First-principles data

LAK on r²SCAN geometries predicts that an O atom (bonded to 4 Zn; 3.87 Å from the defect) at interstitial H (charge -1; as a hydroxyl; nearest metals Zn at 2.3 Å, Zn at 2.3 Å, Zn at 2.5 Å, Zn at 2.5 Å and In at 2.6 Å) in amorphous oxide of In and Zn in the atomic ratio 1:5 (remark: such values missed their lab check; a learned potential made the glass; it may ionize in a larger cell; metals trap two of the electrons, and in HSE06 such forms are almost never as stable as charge +1) has a ¹⁷O C_Q of -1.85 MHz.
PBEsol gives the band of the antisymmetric N-C stretch of CH3 bonded to N (mixed with the bend of OH bonded to two Al; rock of CH3 bonded to N; one mode per cell) at the reacting site before the step O-H* + O-SiMe2(NMe2)* → (O)2SiMe2* + HNMe2 (earlier: SiMe2(NMe2)2 binds at O-H and loses NMe2 as HNMe2) on hydroxylated α-Al2O3(0001) surface with 15.3 bridging OH groups per nm² (1.4 nm² supercell) an average interatomic distance in the bonds that stretch of 1.453 Å.
TASK gives In-site Sn with added F close to the a-HfO2/a-In2O3 interface (z = 3.0 Å into amorphous In2O3, with z = 0 at interface 1) (remark: one site in one model; shallow levels aren't counted) a stable defect charge at E_F − E_V = 0, with E_V that of a-In2O3 of 2 e and a thermodynamically stable charge state for E_F at the a-In2O3 CBM of 0.00 e.
harmonic transition-state theory on RPBE//rev-vdW-DF2 predicts that dissociation of adsorbed CH3O into CH3* and O* on Al-terminated ZrAl3(110) (D0₂₃ structure) has a log10 of the forward rate constant in s⁻¹ at 200 °C of -0.7, a log10 of the forward rate constant in s⁻¹ at 300 °C of 1.9, a log10 of the forward rate constant in s⁻¹ at 400 °C of 3.7 and a 300 °C reverse rate constant per site at unit coverages, log10(k/s⁻¹) of -7.0.
r²SCAN+rVV10 predicts that a supported Mg_6 cluster on bare GaAs(110) (most favorable stacked or standing-up configuration) has a shortest Mg-Mg internuclear distance in the cluster of 2.81 Å, a distance to the nearest surface As atom of 2.61 Å, a Σm_Hirshfeld over the cluster atoms (spin only) of 0.0 μB and an adhesion energy from a single-point free-cluster reference at the supported geometry (positive if bound) of 8.16 eV.
r²SCAN+rVV10 gives a substrate-free ZrO2 film with a thickness of 2 cation layers, cut parallel to the (001) plane of the polar Pca21 crystal (polar c axis, 1×2 supercell, 1 O²⁻ added to the positive surface and as many removed from the negative surface per 53 Å² cell, surfaces labeled by the as-cut polarization) (remark: not checked against measurements; the film left that phase as it relaxed, and what it became depends on the search) a half the slab's total excess 2D stress along the 5.06 Å lattice vector (tensile positive) of -0.50 N/m, an excess in-plane normal force per unit width per face perpendicular to the 5.06 Å cell edge (positive in tension) of 0.74 N/m and a magnitude of the excess shear stress per face along the 5.06 Å cell edge of 0.01 N/m.
PBEsol on r²SCAN+rVV10 geometries predicts that a freestanding (110)-oriented rutile TiO2 (P42/mnm) film 6 cation layers thick (2×1, no adsorbates, 1 Be_Ti + 1 V_O / 38 Å², dopants in the outermost cation layer) (remark: the same calculation in r2SCAN+rVV10 missed its lab check) has a segregation energy of Be from the film's middle, negative if favorable of -0.671 eV per Be.
PBEsol (partly with r²SCAN force constants) + T-matrix and Boltzmann transport predicts that calcium on the gallium site in indium gallium zinc oxide [R3m] (ordered model, q = -1, n_def = 1×10²⁰ cm⁻³, without phonon-carrier scattering) (remark: the same calculation in r2SCAN missed its lab check on dopants that give free carriers; the real, disordered material conducts heat much less well) has an average inverse relaxation time for phonon-defect scattering at 1.5 THz (mass term only) of 0.10 ns⁻¹.
HISS gives tungsten on the hafnium site neighboring hydrogen at an interstitial site in ordered Hf0.5Zr0.5O2 [Pc] (net spin moment: 1 μB for charge -2, 0 μB for charge -3, metastable defect configuration for charge -3) (remark: such values missed their lab check) a Franck–Condon energy E_FC in final charge state -2, from the ground-state geometry of initial charge state -3 of 0.87 eV, a Huang–Rhys factor S for relaxation in charge state -2 from the geometry of charge state -3 of 24, an effective mode energy in charge state -2, one-dimensional -2/-3 configuration coordinate of 28 meV, a Franck–Condon energy E_FC in final charge state -3, from the ground-state geometry of initial charge state -2 of 0.79 eV, a Huang–Rhys factor S for relaxation in charge state -3 from the geometry of charge state -2 of 22 and an effective mode energy in charge state -3, one-dimensional -2/-3 configuration coordinate of 27 meV.
transition-state theory on r²SCAN+rVV10 gives the reaction GeH3SiH3(g) + H* → SiH3* + GeH4(g) (exchange with a surface group; the two bonds swap partners) at a surface Ge atom on H-covered Ge(111) (1.25 nm² cell) (remark: not checked against measurements) a log10 of the reaction rate per free site in s⁻¹ from the gas at 1 Torr and 300 °C of -14.7, a log10 of the reaction rate per free site in s⁻¹ from the gas at 1 Torr and 400 °C of -12.1, a log10 of the reaction rate per free site in s⁻¹ from the gas at 1 Torr and 500 °C of -10.2, a log10[k(300 °C)/s⁻¹], starting from the adsorbed state of -5.6 and a log10[k(400 °C)/s⁻¹], starting from the adsorbed state of -2.9.
r2SCAN gives boron on the gallium site neighboring cadmium on the gallium site in wurtzite gallium(III) nitride [P63mc] (charge -1, C1 symmetry, local vibrational mode: the 3rd highest of 7) (remark: may lie within the host's longitudinal optical band) a fraction of the mode's kinetic energy localized on the defect's B atom of 0.21, a mode kinetic energy fraction on the larger contributor of 2 nearby N atoms of 0.14, a fraction of the mode's kinetic energy on one N atom 1.71 Å from the defect B atom of 0.09, a fraction of the mode's kinetic energy on one N atom 1.57 Å from the defect B atom of 0.08, a fraction of the mode's kinetic energy on one N atom 1.69 Å from the defect B atom of 0.08 and a squared amplitude of the normalized mass-weighted eigenvector on a nearby N atom (smaller value of 2 such atoms) of 0.08.
r2SCAN predicts that Mg on Sc's site next to interstitial H in cubic Sc2O3 [Ia-3] (charge 0, C1 symmetry, local vibrational mode: the 3rd highest of 3, a bend or wag of H across its bond to O) has a fraction of the mode's kinetic energy localized on the defect's H atom of 0.94, a fraction of the mode's kinetic energy on one O atom 1.01 Å from the defect H atom of 0.03 and a vibration angle of the defect's H atom from a ⟨110⟩ direction of 3 °.
r²SCAN+rVV10 gives V/Ta(110) (single adatom) (remark: this method missed its lab check on barriers) an E_a for hopping along the fast-diffusion direction of 0.274 eV.
r2SCAN predicts that tantalum diffusion via vacancies in dinickel silicide [Pnma] (replacing nickel, paired with a nickel vacancy, b the shortest and c the longest axis) (remark: not checked against measurements; activation energies built on it missed their lab check) has a migration energy along [010] of 1.80 eV, an E_m (3D), upper bound of 2.23 eV and a highest saddle-point energy for solute jumps, relative to the most stable solute–vacancy pair of 1.45 eV.
DD-PBE0 on HSE06 geometries predicts that Sc on Hf's site in monoclinic HfO2 [P21/c] (charge +1, spin 1, about C1 symmetry, nucleus: O with 1 Sc at 2.16 Å and 2 Hf at 2.16 to 2.23 Å, with the most spin) (remark: a lower, rearranged state exists) has a ¹⁷O isotropic hyperfine coupling constant of -21.1 MHz, a uniaxial hyperfine constant b of the oxygen-17 nucleus (A∥ = a + 2b) of -59.9 MHz, an oxygen-17 quadrupole coupling constant (QCC) of -14.2 MHz and a Voronoi atomic spin population ρ of 0.805 electrons.
r²SCAN+rVV10 on rev-vdW-DF2 geometries gives an ordered monolayer of the sulfonic acid C4H10O3S (R-SO3H → RSO3* + ½ H2, R = butyl) on uncoated RuAl(110) substrate (packing density 3.99 molecules/nm², 1 per supercell) (remark: not checked against measurements; r2SCAN+rVV10's magnetism here may be an artefact) a per-molecule reaction energy ΔE_r (from the uncoated surface and gaseous reactant, ΔE_r < 0 favorable) of -1.99 eV and a bare-substrate work function of 4.81 eV.